Simulation summary

According to HISS, TiAu2 (space group I4/mmm) has a calculated band gap of 0.00 eV.
According to r²SCAN, tetragonal TaCoNi2 (100) (space group I-4m2) (5.4 Å film) has a mean distance to the nearest neighbour of 2.475 Å, a distance between the film's outermost nuclei of 3.603 Å and a shortest distance between two atoms of 2.431 Å.
According to GGA-PBEsol, orthorhombic Fe3RhPd2 (100) (space group Cmmm) (3.8 Å film) has a density of states within about 0.2 eV of the Fermi level of 1.123 states/eV per atom, a spin polarisation near the Fermi level of -60.23 % and a largest spin moment on one atom of 3.054 μB.
At the r²SCAN+rVV10 level, Si substituting for Hg in cinnabar (HgS) (space group P3221) (1 in 12) shows a substitution energy of 1.20 eV.